Computed values

| compound | symmetry | case | theory | remark | result |
|---|---|---|---|---|---|
| zinc-blende Si₀.₅Ge₀.₅ | No. 216 | oxygen interstitial defect adjacent to a boron atom occupying a germanium lattice site (Oᵢ–B_Ge), an ordered alloy, charge -1, atom: O with 1 B at 1.41 Å and 1 Si at 1.59 Å, part of the defect | r2SCAN ΔSCF | such values missed their lab check; one k-point can split like atoms by about 0.3 eV | O 1s binding energy minus that of interstitial oxygen in charge state 0 0.21 eV; O 1s BE shift due to initial-state effects, relative to the O_i defect at q = 0 -0.01 eV; core-hole screening contribution to the O 1s binding-energy shift with respect to the oxygen interstitial with charge 0 0.22 eV |
| amorphous InGaZnO₄ generated with a cooling rate of 270 K/ps | - | O atom (neighbours Ga at 1.90 Å (which has 4 O), Ga at 1.91 Å (4 O), Zn at 2.11 Å (5 O), In at 2.27 Å (5 O)), no defects, quench #7 | HSE06 ΔSCF on r2SCAN geometries | not checked against measurements; a learned potential made the glass | O 1s chemical shift in binding energy, referenced to the average of all O sites in the defect-free film 0.47 eV |